Computed values

Within GGA-PBEsol, Cu1 In1 O2 in C2/m (biaxially strained by +0.75% in the (11-20) plane) is found to have an a-axis length of 5.774 Å, a b lattice parameter of 3.283 Å and a lattice parameter c of 6.107 Å. Within PBE+D3(BJ), Sb_Te in trigonal Te (1 out of 27) (remark: doubtful: the k-mesh, or the interpolation on it, may be too coarse) is found to have an a-axis length of 4.424 Å, a lattice parameter c of 5.819 Å, a mean dopant-site bond length (CN = 2) of 2.908 Å and a relative change in volume per atom of -0.809 %.